Computed values

At the r2SCAN level, YNiSi$_{2}$ (R-3m) shows an occupation n_4d per Y atom of 2.3, a DOS-weighted average of E − E$_{F}$ over occupied Y 4d states of -2.71 eV, an occupation n_3d per Ni atom of 8.9, a DOS-weighted average of E − E$_{F}$ over occupied Ni 3d states of -2.91 eV, an occupation n_3p per Si atom of 3.0 and a DOS-weighted average of E − E$_{F}$ over occupied Si 3p states of -4.15 eV.
At the r2SCAN level, Mn$_{4}$AlGeC$_{2}$ (P-6m2) shows an occupation n_4p per Ge atom of 2.9, a DOS-weighted average of E − E$_{F}$ over occupied Ge 4p states of -4.72 eV, an occupation n_2p per C atom of 3.4 and a DOS-weighted average of E − E$_{F}$ over occupied C 2p states of -5.48 eV.